Compound; System; Method; Shortest bond length Ru-Al [Å]; Longest bond length Ru-Al [Å]; Shortest bond length Ru-Ru [Å]; Longest bond length Ru-Ru [Å]; Bond length Ru-N (to the adsorbate) [Å]
pristine RuAl (110) facet; "surface Ru atom (bonded to 6 Al and 4 Ru, and to N of the adsorbate; 0.1 Å above the adsorbate-free surface's top heavy atom) beside intact adsorbed EtNH2, θ = 1.00 nm⁻²"; r2SCAN+rVV10; 2.58; 2.67; 2.97; 3.07; 2.23